Computed values

crystal; space group; theory; p-type Fermi-level pinning energy relative to the G₀W₀ valence band maximum [eV]; depth of the n-type pinning level below the G₀W₀ quasiparticle CBM [eV]
NbTaBaSe₄; Pbcm; r2SCAN for the defects, against the other code's G0W0 band edges; -1.45; 0.91